{"compound": "orthorhombic Cs3TaS2Se2", "space_group": "Fmm2, orthorhombic", "system": "(001) plane strained biaxially by +2%", "method": "r2SCAN", "volume [Å³ per atom]": 40.8}